We ran r2SCAN+rVV10 on the gallium antimonide GaSb [Pbcm] and found that its density is 6.32 g cm⁻³, its ΔE vs. competing phases is 220 meV per atom, its cohesive energy per atom is 2.90 eV/atom and its total density of states (TDOS) at E_F is 0.17 per eV per atom. As measured, GaSb (cubic, F-43m) has a density of 5.61 g/cm³. As measured, GaSb (zincblende, F-43m) has a cohesive energy of 2.99 eV per atom.

When cubic pyrochlore Y2Ge2O7 is calculated with DD-r2SCANH with spin-orbit coupling, the E_g^dir − E_g (DD-r2SCANH) is 0.09 eV.

We ran r2SCAN+rVV10 on Lu2AsTe [P6_3/mmc] and found that its heat of formation is -1.6 eV/atom.

When the aluminum molybdenum oxide AlMoO3 [P6_3/mmc] is calculated with r2SCAN+U, the density is 5.37 g cm⁻³ and the ΔE vs. competing phases is 15 meV per atom.